DFT results

crystal, symmetry, system, functional, maximum S²σ/τ at 300 K [×10¹⁰ W/(m K² s)], maximum S²σ/τ at 600 K [×10¹⁰ W/(m K² s)], maximum S²σ/τ at 900 K [×10¹⁰ W/(m K² s)]
CaZn(AsO4)F, C2/c, electrons, r2SCAN+SOC, 2.7, 7.5, 13